Calculated properties

orthorhombic GaAl5PAs5 [Pmm2], neutral As-site vacancy (site 3 of 5), 24 atoms per supercell, pure elements as reference / PET-OMAD-S+D3(BJ) (machine-learned potential) / formation enthalpy: 3.3 eV